DFT results

crystal	system	theory	remark	result
perovskite-type SrTiO3 in which calcium replaces 4 of the strontium atoms in 8 formula units	one quasi-random supercell, (111)-oriented film, 0% epitaxial strain, P1 symmetry	r2SCAN+rVV10	not checked against measurements; the perovskite cell's tilts and polarity may come from its cation order	strain energy E_strain relative to the zero-stress cell 2.4 meV per formula unit
perovskite SrTiO3	(001) film at -0.5% biaxial strain, space group Cm	GGA-PBEsol	not checked against measurements; its symmetry isn't settled	strain energy E_strain relative to the zero-stress cell 0.6 meV per formula unit; mean in-plane stress (positive for tension) -0.6 GPa
Al-doped rutile TiO2 with 2 Al replacing Ti and 1 O vacancy per 16 formula units	(110) epilayer commensurately strained on SnO2, most stable atomic arrangement identified, sp. gr. P1	DFT-LDA	not checked against measurements; the rutile cell can't hold a distortion that may lower it; for one orientation of the dopants	strain energy E_strain relative to the zero-stress cell 345.6 meV per formula unit; mean in-plane stress (positive for tension) 17.4 GPa; film in-plane strain set through the basal cell parameter (positive in tension) 4.15 %; εin-plane imposed through lattice constant c (tensile strain positive) 9.60 %
anatase modification of TiO2	(101)-oriented film under +2% biaxial strain, space group C2/m	r2SCAN+rVV10	not checked against measurements	strain energy E_strain relative to the zero-stress cell 25.0 meV per formula unit; mean in-plane stress (positive for tension) 5.7 GPa
perovskite-type SrTiO3 in which barium replaces 4 of the strontium atoms in 8 formula units	one quasi-random cell, (001) film at +1% biaxial strain, space group Ama2	r2SCAN+rVV10	not checked against measurements; for one orientation of the dopants	strain energy E_strain relative to the zero-stress cell 6.4 meV per formula unit; mean in-plane stress (positive for tension) 1.7 GPa
Y-doped rutile TiO2 with 2 Y replacing Ti and 1 O vacancy per 8 formula units	(001) film held at 0% biaxial epitaxial strain, most favorable configuration found, Imm2 (No. 44)	DFT-LDA	not checked against measurements	strain energy E_strain relative to the zero-stress cell 0.0 meV per formula unit; mean in-plane stress (positive for tension) 0.0 GPa
perovskite-type SrTiO3 in which barium replaces 4 of the strontium atoms in 8 formula units	one quasi-random cell, (001) film clamped to the lattice of SrVO3, space group P42mc	r2SCAN+rVV10	not checked against measurements; for one orientation of the dopants	strain energy E_strain relative to the zero-stress cell 103.5 meV per formula unit; mean in-plane stress (positive for tension) -8.4 GPa; externally imposed biaxial lattice strain (tension taken as positive) -3.34 %
perovskite-type SrTiO3 in which barium replaces 3 of the strontium atoms in 4 formula units	lowest arrangement found, (001) film clamped to the lattice of LaNiO3, space group P4mm	DFT-LDA	not checked against measurements; for one orientation of the dopants	strain energy E_strain relative to the zero-stress cell 212.8 meV per formula unit; mean in-plane stress (positive for tension) -12.9 GPa; externally imposed biaxial lattice strain (tension taken as positive) -4.23 %
TiO2 (rutile)	(101) film clamped to the lattice of SnO2, space group Pc	r2SCAN+rVV10	not checked against measurements	strain energy E_strain relative to the zero-stress cell 116.2 meV per formula unit; mean in-plane stress (positive for tension) 11.3 GPa; film in-plane strain set through the basal cell parameter (positive in tension) 3.56 %; εin-plane imposed through lattice constant c (tensile strain positive) 8.48 %
Ruddlesden–Popper (RP) compound Sr2TiO4	pseudomorphic (001) layer on LaNiO3, I4/mmm symmetry	GGA-PBEsol	not checked against measurements	strain energy E_strain relative to the zero-stress cell 67.9 meV per formula unit; mean in-plane stress (positive for tension) -6.1 GPa; externally imposed biaxial lattice strain (tension taken as positive) -1.97 %
perovskite-phase CaZrO3	(110)-oriented film under 0% biaxial strain, space group P-1	DFT-LDA	not checked against measurements	strain energy E_strain relative to the zero-stress cell 11.6 meV per formula unit; mean in-plane stress (positive for tension) -0.3 GPa
Al/F co-substituted rutile TiO2 (1 Ti-site Al and 1 O-site F per 8 f.u.)	(110) epilayer commensurately strained on SnO2, most stable atomic arrangement identified, sp. gr. P1	GGA-PBEsol	not checked against measurements	strain energy E_strain relative to the zero-stress cell 301.6 meV per formula unit; mean in-plane stress (positive for tension) 16.4 GPa; film in-plane strain set through the basal cell parameter (positive in tension) 4.07 %; εin-plane imposed through lattice constant c (tensile strain positive) 9.43 %
perovskite-type SrTiO3 in which barium replaces 1 of the strontium atoms in 4 formula units	(001) film at +2% biaxial strain, space group Pmm2	r2SCAN+rVV10	not checked against measurements; functionals give different space groups; for one orientation of the dopants	strain energy E_strain relative to the zero-stress cell 30.6 meV per formula unit; mean in-plane stress (positive for tension) 4.0 GPa
rutile TiO2 with 1 Al for Ti and 1 Ta for Ti in 8 formula units	lowest arrangement found, (110) film at 0% biaxial strain, space group Cm	DFT-LDA	not checked against measurements; for one orientation of the dopants	strain energy E_strain relative to the zero-stress cell 0.0 meV per formula unit; mean in-plane stress (positive for tension) 0.0 GPa
perovskite-phase SrTiO3	monoclinic Cc structure, (110) film constrained to the SrIrO3 lattice	DFT-LDA	not checked against measurements	strain energy E_strain relative to the zero-stress cell 12.9 meV per formula unit; mean in-plane stress (positive for tension) 3.4 GPa; externally imposed biaxial lattice strain (tension taken as positive) 1.05 %
Ruddlesden-Popper Sr3Ti2O7	(001) film clamped to the lattice of LaNiO3, space group Ccce	GGA-PBEsol	not checked against measurements	strain energy E_strain relative to the zero-stress cell 160.1 meV per formula unit; mean in-plane stress (positive for tension) -6.7 GPa; externally imposed biaxial lattice strain (tension taken as positive) -2.34 %
perovskite-phase KTaO3	(001) film at +3% biaxial strain, space group Amm2	r2SCAN+rVV10	not checked against measurements	strain energy E_strain relative to the zero-stress cell 112.3 meV per formula unit; mean in-plane stress (positive for tension) 7.5 GPa
perovskite SrHfO3	(001) film at +3% biaxial strain, space group Pnma	DFT-LDA	not checked against measurements	strain energy E_strain relative to the zero-stress cell 125.2 meV per formula unit; mean in-plane stress (positive for tension) 10.1 GPa
Al-doped rutile TiO2 with 2 Al replacing Ti and 1 O vacancy per 16 formula units	most stable configuration found, (101)-oriented film, -2% in-plane biaxial strain, P1 symmetry	r2SCAN+rVV10	not checked against measurements; the rutile cell can't hold a distortion that may lower it; for one orientation of the dopants	strain energy E_strain relative to the zero-stress cell 28.0 meV per formula unit; mean in-plane stress (positive for tension) -7.6 GPa
Ruddlesden-Popper Ba2ZrO4	(001) film at +2% biaxial strain, space group P42/ncm	GGA-PBEsol	not checked against measurements	strain energy E_strain relative to the zero-stress cell 57.9 meV per formula unit; mean in-plane stress (positive for tension) 3.8 GPa
perovskite-phase CaHfO3	(001)-oriented film under +1% biaxial strain, space group P21/m	DFT-LDA	not checked against measurements	strain energy E_strain relative to the zero-stress cell 14.7 meV per formula unit; mean in-plane stress (positive for tension) 3.7 GPa
perovskite-type SrTiO3 in which zirconium replaces 1 of the titanium atoms in 4 formula units	(001) layer lattice-matched to SrVO3 by in-plane strain, P4 symmetry	GGA-PBEsol	not checked against measurements; for one orientation of the dopants	strain energy E_strain relative to the zero-stress cell 90.6 meV per formula unit; mean in-plane stress (positive for tension) -8.8 GPa; externally imposed biaxial lattice strain (tension taken as positive) -3.46 %
perovskite-phase LaScO3	Pnma phase, (110) film biaxially strained by -2%	r2SCAN+rVV10	not checked against measurements	strain energy E_strain relative to the zero-stress cell 30.3 meV per formula unit; mean in-plane stress (positive for tension) -4.8 GPa
perovskite-phase SrZrO3	Pnma phase, (001) film biaxially strained by +2%	r2SCAN+rVV10	not checked against measurements	strain energy E_strain relative to the zero-stress cell 52.0 meV per formula unit; mean in-plane stress (positive for tension) 6.1 GPa